Calculated properties

Calculations on Mg8Rh3Au [C2/m] with DFT-r2SCAN yield a mean bond length at the Rh site for 8-fold coordination of 2.681 Å and a mean bond length at the Au site for 8-fold coordination of 2.739 Å.
With DFT-r2SCAN, we obtain for Mg4RuRhIrAu [P2/m, No. 10] a mean bond length at the Rh site for 8-fold coordination of 2.706 Å and a mean bond length at the Ru site for 8-fold coordination of 2.705 Å.